Simulation summary

MnGa$_{2}$Al$_{6}$ intermetallic [P$\bar{6}$2m, hexagonal], ordered, space group P$\bar{6}$2m, 67% unlike pairs
functional: HISS
remark: not the ground state; doubtful: it includes the strain energy of another functional's geometry
E − E(P$\bar{6}$2m order, 0% unlike pairs): 156.5 meV per atom